First-principles data

cubic Ga2Mg6N [Fm-3m] / PBEsol (remark: without LO-TO splitting) / maximum zone-center phonon frequency (no LO-TO splitting) 481 cm-1
trigonal HgLiRbF6 [P312] / PBEsol (remark: without LO-TO splitting) / maximum zone-center phonon frequency (no LO-TO splitting) 452 cm-1
orthorhombic Cu5AuPt6 [Immm] / PBEsol (remark: without LO-TO splitting) / maximum zone-center phonon frequency (no LO-TO splitting) 237 cm-1
tetragonal Cs2AsF5 [I4mm] / PBEsol (remark: without LO-TO splitting) / maximum zone-center phonon frequency (no LO-TO splitting) 592 cm-1
monoclinic WNb2S5Se [Cm] / rVV10 (remark: without LO-TO splitting) / maximum zone-center phonon frequency (no LO-TO splitting) 370 cm-1
orthorhombic SnIn2PdPt2Y3 [Amm2] / PET-OMat-S (machine-learned potential) (remark: without LO-TO splitting) / maximum zone-center phonon frequency (no LO-TO splitting) 180 cm-1
rhombohedral PtCoGe4 [R-3m] / PET-OMat-S (machine-learned potential) (remark: without LO-TO splitting) / maximum zone-center phonon frequency (no LO-TO splitting) 228 cm-1
orthorhombic SnRh6Mg5 [Cmmm] / MACE-MPA-0 (machine-learned potential) (remark: without LO-TO splitting) / maximum zone-center phonon frequency (no LO-TO splitting) 283 cm-1